First-principles data

[hybrid DFT (HSE06)] monoclinic ScTi₄Se₈ (scandium titanium selenide) (C2): maximum absolute local magnetic moment on Ti (atomic-sphere integration) = 0.77 μ_B
[r2SCAN+rVV10] monoclinic K₂Dy₂PaS₆ (potassium dysprosium protactinium sulfide) (C2/m): abs(ms) on Pa (SOC, no 4f moments) = 0.87 μ_B, total spin moment without the 4f contribution (with SOC) = 0.95 μB per formula unit